When Sr4V3O9 [Immm] is calculated with PBE, the rigidity modulus is 76 GPa and the modulus of elasticity is 190 GPa.

When monoclinic NiCrVO5 [C2/c] is calculated with r2SCAN+rVV10, the density is 4.37 g/cc and the cohesive energy (E_coh) is 5.66 eV per atom.